Simulation summary

| Compound | Space group | Method | Formation energy from the elements [eV/atom] | experiment |
|---|---|---|---|---|
| Cr2GeS4 | Ima2, No. 46 | r2SCAN | -0.76 | - |
| LaBiMn2O6 | Imm2, No. 44 | PBE | -2.00 | - |
| Hg2SnF6 | R-3, No. 148 | r2SCAN | -2.06 | - |
| PbO | P-42_1m, No. 113 | r²SCAN+rVV10 | -1.24 | PbO (phase not stated): formation enthalpy = -50.3 kcal/mol |
| MgCuGe | P4/nmm, No. 129 | r2SCAN | -0.19 | - |
| SrHgOS | P6_3mc, No. 186 | HSE06 | -1.48 | - |
| RaHfF6 | R-3 | PBE0 | -4.01 | - |
| Ag2ReI6 | P-62m | r²SCAN+rVV10 | -0.09 | - |